Simulation summary

LaY2B6 (R-3m, no. 166), biaxial ε∥ = +2%, (0001) plane by mBEEF => volume per atom 13.0 Å³ per atom
Na2ZnSnSe4 (Fmm2, no. 42) by GGA-PBEsol => volume per atom 23.2 Å³ per atom
TiVO4 (Pmc21), +1.5% biaxial strain in the (001) plane by GGA-PBEsol => longest V bond length in the first coordination shell 1.961 angstrom, (001) out-of-plane strain -0.655 %
alpha-nitrogen (N), -2.4% uniaxial strain parallel to [110] by TASK (remark: doubtful) => harmonic average of the effective mass of holes over crystal directions 8.075 m_0
HgGaCl4 (P-1, no. 2), at p = 2 GPa by GW (G0W0 from r²SCAN) => theoretical direct band gap 5.043 eV
Cd3HgS4 (Amm2, no. 38), biaxial ε∥ = +1.5%, (010) plane by PET-OMAD-S (machine-learned potential) => volume per atom 26.5 Å³ per atom
Zn4AlGaO7 (P63/mmc), +3% biaxial strain in the (0001) plane by GGA-PBEsol => theoretical direct band gap 1.197 eV
Ti2N2S (Cmc21, no. 36), +2% uniaxial strain parallel to [001] by LDA => theoretical bandgap 1.24 eV
ZrTi3S8 (P2/m, no. 10) by LDA (remark: doubtful: it includes the strain energy of another functional's geometry) => energy relative to the ordered R-3m structure 3.024 meV atom⁻¹
Hf2FeIr2NiAl2 (P-4m2, no. 115) by r²SCAN => bulk elastic modulus 195 GPa
Tl2SnSeTe (P21/m, no. 11) by GGA-PBEsol => reflectivity at 589 nm 55.03 %, refractive index at a wavelength of 589 nm 4.567, extinction coefficient κ (λ = 589 nm) 3.103, refractive index at a wavelength of 193 nm 0.927, extinction coefficient κ (λ = 193 nm) 1.870
V8O15 (P-1, no. 2), under uniaxial strain of +2.25% in the [010] direction, other dimensions fixed by GGA-PBEsol => density of states within about 0.4 eV of the Fermi energy 0.542 states/eV per atom, spin polarisation of the electronic states near the Fermi level 74.11 %, largest local spin magnetic moment μ_spin 1.128 Bohr magnetons, energy relative to the unstrained structure 5.900 meV atom⁻¹, uniaxial stress (+ tensile, − compressive) 8.357 GPa
Ti4GaSn (P-6m2) by PET-MAD-S 1.6 (machine-learned potential) => volume per atom 17.1 Å³ per atom
AgZnNbO4 (I-4, no. 82), biaxial ε∥ = +0.75%, (001) plane by PET-OMat-S+D3(BJ) (machine-learned potential) => volume per atom 16.7 Å³ per atom
potassium monoxide (P42/mnm, no. 136) by r²SCAN => formation enthalpy -1.12 eV/atom [observed: K2O (Fm-3m): formation enthalpy = -361.5 kJ/mol (298 K)]
Mg2Hg2SSe3 (P3m1, no. 156) by r²SCAN => theoretical bandgap 0.55 eV